| Compound | Symmetry | Case | Theory | Remark | Result | lab value |
|---|---|---|---|---|---|---|
| Cu2Ga2Se3S | C2 | (110) surface, ending in Se over Ga, from the bulk band edges | r2SCAN | - | ionization potential 5.15 eV | - |
| monoclinic InSb₃S₆ | No. 11 | (100) surface plane, terminated by Sb over S, from the bulk band edges | r2SCAN+rVV10 | - | ionization potential 5.13 eV | - |
| orthorhombic In₄HgTe₃ | No. 31 | (001) surface plane, terminated by In over 3 In | r2SCAN+rVV10 | - | work function 3.86 eV | - |
| rhombohedral Ac₂PbBr₂ | No. 166 | - | r2SCAN+rVV10 | - | layer ionisation energy 4.11 eV; layer electron affinity 3.42 eV; layer thickness between outermost nuclei 7.15 Å; layer strain when freed -0.3 %; layer spacing in the crystal 9.91 Å; shortest contact between layers 3.94 Å | - |
| monoclinic Y₃LuO₆ | No. 5 | magnesium substituting for lutetium, 4c site (0.25, 0.28, 0.22) | r2SCAN with HSE06 band edges | - | transition level above valence band (0/-1) 1.19 eV; transition level below conduction band (0/-1) 4.41 eV | - |
| orthorhombic In₄PdSr | No. 63 | dilute Pt impurity | r2SCAN | it replaces Pd | heat of solution at saturation 0.01 eV; change of volume -0.5 Å³ per solute atom | - |
| monoclinic GeAs₂O₄ | No. 14 | erbium substituting for germanium | r2SCAN with HSE06 band edges | - | zero phonon line (hole capture at charge 0) 2.18 eV; relaxation energy (hole capture at charge 0) 1.66 eV; mean phonon energy (hole capture at charge 0) 34 meV; lower bound on the Huang Rhys factor (hole capture at charge 0) 48.5; classical barrier to nonradiative capture (hole capture at charge 0) 0.04 eV | - |
| orthorhombic BiSrO₂Br | No. 63 | tin substituting for bismuth | r2SCAN with HSE06 band edges | - | zero phonon line (electron capture at charge 0) 2.17 eV; relaxation energy (electron capture at charge 0) 1.05 eV; mean phonon energy (electron capture at charge 0) 49 meV; lower bound on the Huang Rhys factor (electron capture at charge 0) 21.6; classical barrier to nonradiative capture (electron capture at charge 0) 0.29 eV; emission peak if radiative (electron capture at charge 0) 1.11 eV | - |
| Zn2MoO4(Se0.7Te0.3O3) | P21 | random alloy | HSE06 | - | calculated band gap with spin-orbit coupling 5.05 eV; calculated gap bowing 0.73 eV | - |
| InO | I4/mmm | In vacancy, in the growth that favours it most | r2SCAN with HSE06 band edges | further charges may be stable | formation energy with Fermi level in mid gap 5.02 eV | - |
| walstromite (Ca₂BaSi₃O₉) | - | lithium substituting for calcium, 2i position, fractional coordinates 0.27, 0.22, 0.49 | r2SCAN with HSE06 band edges | further charges may be stable | unpaired electrons (charge 0) 1; unpaired electrons (charge -1) 0.00 | - |
| tetragonal CaLi₂GeO₄ | No. 121 | (101) surface plane, terminated by half a layer of Ca over O | r2SCAN | - | surface energy 1.12 J/m² | - |
| orthorhombic InMgYTe₃ | No. 63 | (011) surface plane, terminated by Mg over Te | r2SCAN+rVV10 | - | filled surface states above valence top 0.11 eV; tensile surface stress averaged over directions 0.2 N/m | - |
| hexagonal AgSrP | No. 194 | oxygen substituting for phosphorus | r2SCAN with HSE06 band edges | - | zero phonon line (electron capture at charge 0) 0.45 eV; relaxation energy (electron capture at charge 0) 0.28 eV; mean phonon energy (electron capture at charge 0) 18 meV; lower bound on the Huang Rhys factor (electron capture at charge 0) 15.5; classical barrier to nonradiative capture (electron capture at charge 0) 0.03 eV | - |
| monoclinic Ba₂B₄Se₁₃ | No. 14 | fluorine substituting for selenium, Wyckoff site 4e at 0.46, 0.23, 0.94, growth conditions giving the lowest defect formation energy | r2SCAN with HSE06 band edges | - | formation energy with Fermi level in mid gap 0.87 eV | - |
| orthorhombic ZnGeN₂ | - | (010) surface plane, terminated by N over ZnGe, from the bulk band edges | HSE06 | - | ionization potential 6.80 eV | - |
| zincblende BN | - | vacancy-carbon pair (Va_{B}–C_{N}) | HSE06 | C_N–v_B(+1) can rearrange into a lower defect; C_N–v_B can rearrange into a lower defect; shallow levels aren't counted | highest stable charge 1 e | - |
| wurtzite ZnO | P63mc | Ag on Zn's site | DD-RSH-CAM | - | transition level above valence band (+1/0) 1.26 eV; transition level below conduction band (+1/0) 2.67 eV; transition level above valence band (0/-1) 2.04 eV; transition level below conduction band (0/-1) 1.88 eV | ZnO (P63mc): defect level above the valence band = 200 meV (for Ag, acceptor, approximate), defect level below the conduction band = 0.23 eV (for Ag, acceptor) |
| PbₓFe₁₋ₓS (x = 0.625) | No. 225 | random-alloy phase | HSE06 | The cell didn't keep the structure that is given, since its atoms moved up to 1.3 Å from their sites and it was strained by 6%, so its values are those of a distorted form | calculated band gap 1.50 eV | - |
| rhombohedral NiSr₄O₆ | No. 167 | (011̄2) surface plane, terminated by half a layer of Sr over O, from the bulk band edges | r2SCAN+U | - | electron affinity 0.71 eV | - |
| orthorhombic MoMg₃N₄ | No. 31 | neutral vacant magnesium site, Wyckoff position 2a at (0, 0.16, 0), Mg-rich limit | r2SCAN | - | formation energy 6.98 eV | - |
| CuIn0.5B0.5Se2 | I-42d | random alloy | r2SCAN | - | volume 20.5 Å³ per atom | - |
| trigonal ZnCdSe₂ | No. 156 | vacant selenium site, Wyckoff position 1b at (1/3, 2/3, 0.85), growth conditions that minimize the defect formation energy | r2SCAN+rVV10 with HSE06 band edges | further charges may be stable | formation energy with Fermi level at valence band top (charge +2) -0.11 eV; formation energy with Fermi level at valence band top (charge +1) 0.62 eV; formation energy with Fermi level at valence band top (charge 0) 0.60 eV | - |
| monoclinic BaTe₄O₉ | No. 15 | fluorine substituting for oxygen, Wyckoff position 8f (0.01, 0.5, 0.06) | r2SCAN with HSE06 band edges | further charges may be stable | zero phonon line (hole capture at charge -1) 2.36 eV; relaxation energy (hole capture at charge -1) 1.01 eV; mean phonon energy (hole capture at charge -1) 49 meV; classical barrier to nonradiative capture (hole capture at charge -1) 0.45 eV; emission peak if radiative (hole capture at charge -1) 1.35 eV; emission width at 300 K (hole capture at charge -1) 0.61 eV | - |
| DyZn5 | P6/mmm | (10-11) surface, ending in half a plane of Zn over Zn and DyZn2 | r2SCAN | - | tensile surface stress averaged over directions 1.4 N/m | - |
| SrCo(SeO4)2 | R-3 | (10-14) surface, ending in O over O and O | r2SCAN+U | - | calculated gap at face 3.29 eV | - |
| monoclinic Cd₂K₃SbO₆ | No. 12 | vacant cadmium site, defect formation energy minimized over growth conditions | r2SCAN with HSE06 band edges | - | formation energy with Fermi level in mid gap 2.82 eV | - |
| monoclinic V₂Co₂O₇ | No. 14 | neutral vacant vanadium site, 4e site (0.36, 0.74, 0.03), under V-rich conditions | r2SCAN+U | - | formation energy 10.07 eV | - |
| cubic In₂La₆CO | No. 225 | (110) surface plane, terminated by half a layer of La over La₂In₂CO | r2SCAN | - | outer atoms move out from slab middle (La) -0.19 Å | - |
| tetragonal PdNa₂Cl₄ | No. 130 | (001) surface plane, terminated by PdCl₄ over 4 Na, from the bulk band edges | r2SCAN | - | electron affinity 5.46 eV | - |
| orthorhombic Cu₄Bi₄S₉ | No. 62 | vacant sulfur site, 4c site (0.19, 0.25, 0.25) | r2SCAN with HSE06 band edges | further charges may be stable | emission width at 300 K (hole capture at charge -2) 0.27 eV | - |
| tetragonal Ru₂CaGe₂ | No. 139 | dilute As impurity | r2SCAN | it replaces Ge; with a chemical potential of -1.0 eV for the replaced atom | heat of solution from its element -1.59 eV | - |